monoclinic HfO2 [P21/c], Si on Hf's site next to W on Hf's site, charge +1, spin 1/2, about C1 symmetry, nucleus: Hf with 7 O at 2.06 to 2.28 Å, 3.43 Å from the atom with the most spin | hybrid DFT (HSE06) (remark: hardly checked against measurements for such a metal; the isotropic part lacks core polarization) | isotropic ¹⁷⁷Hf hyperfine coupling a: 25.1 MHz | axial ¹⁷⁷Hf hyperfine coupling b (A∥ = a + 2b): 0.68 MHz